We ran r2SCAN with HSE06 band edges on Bi-site Pb (Pb(Bi)) in LuBi3O6 in R-3 (under the most favorable growth conditions for the defect) (remark: further charges may be stable) and found that its charge-state -1 formation energy (EF at the VB maximum) is 1.64 eV.

When Sc-site Mg (Mg(Sc)) in SrSc2S4 in Pnma (4c site (0.06, 0.25, 0.39), most favorable growth conditions for this defect) is calculated with r2SCAN with HSE06 band edges (remark: further charges may be stable), the charge-state +1 formation energy (EF at the VB maximum) is 0.96 eV and the charge-state -1 formation energy (EF at the VB maximum) is 1.28 eV.